Calculated properties

Formula  Symmetry  Case  Functional  Remark  Result
chlorine at the Σ7 twist grain boundary on the (0001) plane of hcp ruthenium  -  substituting for Ru, 2.26 solute atoms per nm²  PBEsol + Landauer transport  the same calculation in r2SCAN missed its lab check on pure metals' clean boundaries; the solute changed the boundary's structure; may not be converged  excess specific resistance relative to the clean boundary 0.030 fΩ m²; Sharvin-corrected specific resistance 0.655 fΩ m²; mean probability of electron backscattering at the interface 52.4 %; Landauer conductance divided by cross-sectional area 0.7988 ×10¹⁵ S/m²
monoclinic zirconium oxide  -  (Ta$_{\mathrm{Zr}}$ + Hf$_{\mathrm{Zr}}$) complex, charge 0, spin 1/2, about C1 symmetry, nucleus: O with 1 Ta at 2.12 Å, 1 Hf at 2.16 Å and 2 Zr at 2.26 to 2.28 Å, 2.12 Å from the atom with the most spin  DD-PBE0 on HSE06 geometries  -  isotropic part of the ¹⁷O hyperfine tensor 1.43 MHz; A$_{dip}$(¹⁷O) (A∥ = A$_{iso}$ + 2A_dip) -2.76 MHz; ¹⁷O quadrupole coupling constant 1.13 MHz; net unpaired spin inside the atomic Voronoi polyhedron 0.030 electrons
monoclinic hafnium dioxide  -  (Sn$_{\mathrm{Hf}}$ + C$_{\mathrm{O}}$) complex, on the O site with 3 Hf neighbours at a mean 2.08 Å, net spin 0 μB at charge +2 and 1 μB at charge +1, in a metastable form at charge +2  HISS  a lower electronic state was found; one charge is never the lowest (negative U); the host also self-traps holes; such values missed their lab check  spectral width of the emission at T = 0 K (h⁺ capture, initial q = +1) 0.56 eV
amorphous In-Zn oxide (In:Zn = 1:2)  -  O atom (bonded to 2 In and 2 Zn at 2.00 to 2.19 Å), defect-free, quenched sample 3  r2SCAN  such values missed their lab check; a learned potential made the glass  ¹⁷O C_Q 2.75 MHz; electric-field-gradient (EFG) asymmetry η 0.88
amorphous oxide with a metal composition of In:Ga:Zn = 5:1:6  -  O atom (bonded to 2 In and 1 Zn at 1.92 to 2.07 Å), defect-free, quenched sample 5  HSE06 on r2SCAN geometries  such values missed their lab check; a learned potential made the glass  ¹⁷O C_Q 3.90 MHz
rhombohedral bismuth(III) telluride  R-3m  point defect Er$_{\mathrm{Bi}}$, with the pure elements as reservoirs  HSE06  the guest's 4f shell is frozen; not checked against measurements  ΔH$_{f}$ (E$_{F}$ = E$_{VBM}$ + E$_{g}$/2) -3.32 eV; lowest-formation-energy charge state at midgap 0.00 e; formation energy in the 0 charge state with the Fermi level at the valence band maximum -3.32 eV
the reaction MoOCl4* → MoOCl3* + Cl* on Mo(321) precovered with 16.2 B per nm²  -  1.11 nm² cell  harmonic transition-state theory on RPBE//rev-vdW-DF2  the search may have missed a lower arrangement of the layer; may be too fast, as any rise to the separated fragments isn't counted  common logarithm of the reaction probability per molecule striking the surface from the gas at 300 °C 0.0
amorphous oxide with a metal composition of In:Ga:Zn = 2:1:3  -  H on metal at an O vacancy holding one H (charge +1)  LAK on r2SCAN geometries  such values missed their lab check, which had only other elements; a learned potential made the glass; some sites include a lasting rearrangement of the glass  average of abs(C_Q) for hydrogen-2 over the 6 sites where it is bound to 1 In and 1 Zn 0.051 MHz
protonolysis reaction Ga(C$_{2}$H$_{5}$)$_{3}$(g) + CH$_{3}$CH$_{2}$OH(g) → Ga(CH$_{3}$CH$_{2}$O)(C$_{2}$H$_{5}$)$_{2}$(g) + C$_{2}$H$_{6}$(g)  -  -  transition-state theory with Eckart tunneling on PW6B95-D3(BJ)//ωB97X-D3(BJ)  the same calculation in ωB97M-V missed its lab check on rates  log₁₀ of the rate coefficient in cm³ molecule⁻¹ s⁻¹ at 100 °C in the high-pressure limit -19.3; log₁₀ of the rate coefficient in cm³ molecule⁻¹ s⁻¹ at 200 °C in the high-pressure limit -18.5; log₁₀ of the rate coefficient in cm³ molecule⁻¹ s⁻¹ at 300 °C in the high-pressure limit -17.9; log₁₀ of the rate coefficient in cm³ molecule⁻¹ s⁻¹ at 400 °C in the high-pressure limit -17.5
a-Ga-Zn-O (cation ratio Ga:Zn = 5:1)  -  O atom (bonded to 2 Ga and 1 Zn at 1.84 to 1.97 Å), defect-free, quenched sample 3  HSE06 on r2SCAN geometries  such values missed their lab check; a learned potential made the glass  ¹⁷O C_Q 5.91 MHz
the reaction Hf(CH3O)(MeCp)2(NH3)* → Hf(CH3O)(MeCp)2(NH2)* + H* on Hf/N-terminated HfN(100)  -  -  r2SCAN+rVV10//rev-vdW-DF2  the same calculation in rev-vdW-DF2 missed its lab check  energy barrier for the surface reaction from the adsorbed initial state 0.47 eV
pristine Rh(111) slab  -  band of the bend of CH bonded to two C and Rh (mixed with the C-C stretch of CH bonded to two C and Rh; the highest in wavenumber of 6 such; 2 modes per cell) at the reacting site before the step C5H5* + H* → CpH (earlier: CpH dissociates at a bond to H), 1.0 nm² cell  PBEsol  not checked against measurements  per-cell infrared absorption intensity for light polarized normal to the surface 0.0 km/mol
SiOₓ glass (x = 1.75, simulated as Si$_{40}$O$_{70}$)  -  one He atom, at one cell's lowest site, centred 3.13 Å from the nearest atom of the undisturbed glass, closest contact He to O 3.12 Å  r2SCAN+rVV10  not checked against measurements; the glass is a bond-switching model  solution energy (relative to the free gas, negative if bound) -0.05 eV; zero-point energy (ZPE) contribution to the energy of solution 0.02 eV
wurtzite aluminium nitride  P6$_{3}$mc  (Zr$_{\mathrm{Al}}$ + B$_{\mathrm{Al}}$) complex, charge -1, spin 1, about Cs symmetry, nucleus: Al with 4 N at 1.90 to 1.91 Å, 2.97 Å from the atom with the most spin, mean of 2 alike  HSE06  sensitive to the k-mesh; the isotropic part lacks core polarization  ²⁷Al principal hyperfine constant A$_{ii}$ (smallest in magnitude) 5.99 MHz; aluminum-27 A-tensor principal value ranked second by magnitude 6.24 MHz; ²⁷Al principal hyperfine constant A$_{ii}$ (largest in magnitude) 17.1 MHz
association complex formed by Co(CH$_{2}$CHCH$_{2}$)(CO)$_{3}$ and AlI$_{3}$ in the gas phase before they exchange ligands to yield CoI(CO)$_{3}$ and Al(CH$_{2}$CHCH$_{2}$)I$_{2}$  -  singlet  PBE0-D3(BJ)//ωB97X-D3(BJ)  not checked against measurements  relative enthalpy at 298 K (vs. separated reactants) -61.7 kJ mol⁻¹
compressively strained SiO$_{2}$/Si(001) (1.5% biaxial)  -  Si atom (bonded to 3 Si at 2.34 to 2.37 Å; 2.2 Å from the defect's centre; 3.3 Å into the Si from the interface) at a Si vacancy (charge 0; 2.1 Å into the Si from the interface) in a stack  PBEsol ΔSCF on HSE06 geometries  atoms' shifts narrowly missed their lab check; one small model of the interface; the frozen core made Si's shifts 12% too large in test molecules  Si 2p BE shift (zero at the mean line inside defect-free Si) -0.69 eV; initial-state part of ΔE$_{B}$(Si 2p) w.r.t. the mean E$_{B}$ of interior sites in the Si with the defect absent -0.63 eV; screening contribution to the Si 2p binding-energy shift with respect to the average inside the silicon without the defect -0.06 eV
gaseous In(NEtMe)2  -  name: bis(ethylmethylamido)indium  binary-encounter-Bethe (BEB) theory on G0W0 levels//ωB97X-D3(BJ)  not checked against measurements  ionization rate constant K$_{iz}$ for Maxwellian electrons at T$_{e}$ = 2 eV 1.5e-15 m³/s; ionization rate constant K$_{iz}$ for Maxwellian electrons at T$_{e}$ = 3 eV 8.7e-15 m³/s; ionization rate constant K$_{iz}$ for Maxwellian electrons at T$_{e}$ = 5 eV 4.6e-14 m³/s; ionization rate constant K$_{iz}$ for Maxwellian electrons at T$_{e}$ = 10 eV 2.1e-13 m³/s
SiO$_{2}$(101) (α-cristobalite, 4.9 single silanols/nm²)  -  band of the Si-O stretch of OH bonded to Si (mixed with the bend of OH bonded to Si; motion of the slab's own bonds; the lower in wavenumber of 2 such; 3 modes per cell) at the reacting site before the step Al-O-H* + HfCl4 → Al-O-HfCl3* + HCl (earlier: AlMe3 monomer binds at O-H and loses Me as CH4, then H2O replaces the grafted group's Me with OH, releasing CH4 (twice)), 1.6 nm² cell  r2SCAN+rVV10  such values missed their lab check in r2SCAN+rVV10  harmonic vibrational frequency (intensity-weighted average) 917 cm^-1; harmonic frequency ω of the deuterated analog (D for H) 885 cm^-1
O diffusion along the Σ9 (114)[1-10] symmetric tilt grain boundary in bcc Nb  -  -  RPBE  the same calculation in r2SCAN missed its lab check  O_i migration barrier, [1-10] direction 0.91 eV; O_i migration barrier, [22-1] direction 1.03 eV
the aqueous cleavage of the Ti-N bond of TiF3-NH2 (a cluster model of the oxidised surface of a nitride of Ti) by HCl  -  3 further explicit waters, etchant at 1 mol/L, its parts already together, a path on which the metal first binds the new group  ωB97M-V/SMD//B3LYP-D4  this method missed its lab check; includes the metal's uptake of water; the metal may hold too few waters  relative Gibbs energy of the pre-reactive complex (25 °C, separated reactants as zero) -109.8 kJ mol⁻¹; relative Gibbs energy of TS1 (Ti-Cl bond forming and H transfer, 25 °C, separated reactants taken as zero) -57.5 kJ mol⁻¹; Gibbs free energy change from the separated reactants to the bond-intact intermediate bearing a new non-water ligand on the metal center at 25 °C -112.2 kJ mol⁻¹; Gibbs energy of the Ti–N cleavage transition state (TS2) at 25 °C measured from the reactants at infinite separation -47.7 kJ mol⁻¹; free energy of the product complex with respect to the isolated reactants at 25 °C -132.6 kJ mol⁻¹
HfZrO4  Pc  Si on Hf's site next to interstitial O, polar orthorhombic phase, Hf and Zr in alternate (001) planes, charge +1, spin 1/2, about C1 symmetry, nucleus: O with 1 O at 1.31 Å and 1 Si at 1.83 Å, part of the defect and with the most spin  HSE06  this charge is never the stable one  integrated p spin density inside the atomic PAW sphere 0.485 electrons
a-In-Zn-O (cation ratio In:Zn = 1:3)  -  O atom (bonded to 1 In and 3 Zn; 2.52 Å from the defect) at an O vacancy holding one H (charge -1; as H on metal; the missing O was bonded to 2 In and 2 Zn; nearest metals Zn at 2.1 Å, In at 2.2 Å, In at 2.3 Å, Zn at 2.8 Å and Zn at 3.0 Å)  r2SCAN  not checked against measurements; a learned potential made the glass; it may ionize in a larger cell; metals trap two of the electrons, and in HSE06 such forms are almost never as stable as charge +1; without the cell's charged background, about 0.2 eV higher per unit of positive charge; with the core hole its sign may differ  O 1s binding energy shift in the initial-state approximation, relative to the O mean in the pristine film 0.51 eV; initial-state chemical shift of the O 1s XPS binding energy from the same atom's defect-free value 0.32 eV
intermediate in the gas-phase ligand-exchange reaction AlF$_{3}$ + Ga(CH$_{3}$)$_{3}$ → Al(CH$_{3}$)F$_{2}$ + Ga(CH$_{3}$)$_{2}$F  -  singlet, with both the old and the new bonds  ωB97X-D3(BJ)  -  aluminum–fluorine distance for the bond that the reaction cleaves 1.75 Å; Mayer bond order of the Al–F bond broken in the reaction 0.74; gallium–carbon distance for the bond that the reaction cleaves 2.22 Å; Mayer bond order of the Ga–C bond broken in the reaction 0.49; r(Al–C) for the bond made in the reaction 2.06 Å; Al-C MBO (bond formed on reaction) 0.70
AlIr  Pm-3m  point defect Y$_{\mathrm{Ir}}$  RPBE on r2SCAN geometries  not checked against measurements; may not be converged with the cell's size  Y impurity formation energy, referenced to bulk Y and bulk Ir 3.29 eV